Calculated properties

HfO2(001) (monoclinic, hydroxylated, bridging OH at 7.6 nm⁻²), F atom (bonded to Hf of the surface) of reacted ClF3 (split into ClF2 (on Hf and O) and F (on Hf)), adsorbed at a surface density of 0.95 × 10¹⁴ per cm²
functional: PBEsol ΔSCF on r²SCAN+rVV10 geometries
remark: not checked against measurements; other products may be lower
F 1s chemical shift referenced to gas-phase ClF3, mean of 3 F bonded to Cl: -4.48 eV